Calculations on SrAg2Al3 in P6/mmm with HISS yield an elastic tensor component C33 of 159.0 GPa, an elastic tensor component C44 of 54.24 GPa, a ν_VRH of 0.204, a longitudinal wave speed c_L in a polycrystal of 5.213 km s⁻¹, a S-wave velocity of the polycrystalline material of 3.178 km s⁻¹ and an elastic Debye temperature θ_D of 382.9 K.
Calculations on GaAl2N2P in I-4m2 with PBEsol yield an elastic tensor component C33 of 184.4 GPa, an elastic tensor component C44 of 91.72 GPa, a ν_VRH of 0.295, a hardness (Vickers, empirical estimate) of 10.17 GPa, a longitudinal wave speed c_L in a polycrystal of 7.887 km s⁻¹ and a S-wave velocity of the polycrystalline material of 4.255 km s⁻¹.
Calculations on Zr2AuAl3 in R-3m with PBEsol yield an elastic tensor component C33 of 260.7 GPa, an elastic tensor component C44 of 80.74 GPa, a Drude plasma energy ħω_p averaged over directions of 2.750 eV, a Drude plasma frequency for light polarized in the basal plane of 2.741 eV, an ω_p ∥ c of 2.768 eV and a ρ_0λ averaged over transport directions of 20.65 10⁻¹⁶ Ω m².
Calculations on Ta3Be2 in P4/mbm with PBEsol yield an elastic tensor component C33 of 301.8 GPa, an elastic tensor component C44 of 125.2 GPa, a ν_VRH of 0.264, a longitudinal wave speed c_L in a polycrystal of 5.048 km s⁻¹, a S-wave velocity of the polycrystalline material of 2.860 km s⁻¹ and an elastic Debye temperature θ_D of 394.5 K.
Calculations on Mg4IrCu in I422 with PBEsol yield an elastic tensor component C33 of 135.7 GPa, an elastic tensor component C44 of 41.87 GPa, a ν_VRH of 0.270, a longitudinal wave speed c_L in a polycrystal of 4.763 km s⁻¹, a S-wave velocity of the polycrystalline material of 2.674 km s⁻¹ and an elastic Debye temperature θ_D of 338.9 K.
Calculations on Sr2Ir3Ge in R-3m with PBEsol yield an elastic tensor component C33 of 214.1 GPa, an elastic tensor component C44 of 34.38 GPa, a Drude plasma energy ħω_p averaged over directions of 3.662 eV, a Drude plasma frequency for light polarized in the basal plane of 3.608 eV, an ω_p ∥ c of 3.768 eV and a ρ_0λ averaged over transport directions of 16.26 10⁻¹⁶ Ω m².
With PBEsol, we obtain for MnAlSi in I4mm an elastic tensor component C33 of 288.9 GPa, an elastic tensor component C44 of 195.2 GPa, a ν_VRH of 0.186, a longitudinal wave speed c_L in a polycrystal of 8.557 km s⁻¹, a S-wave velocity of the polycrystalline material of 5.316 km s⁻¹ and an elastic Debye temperature θ_D of 764.2 K.
With LDA, we obtain for ordered LiCd0.5Zn0.5Sb in R3m an elastic tensor component C33 of 95.40 GPa, an elastic tensor component C44 of 23.45 GPa, a ν_VRH of 0.271, a longitudinal wave speed c_L in a polycrystal of 3.954 km s⁻¹, a S-wave velocity of the polycrystalline material of 2.218 km s⁻¹ and an elastic Debye temperature θ_D of 262.3 K.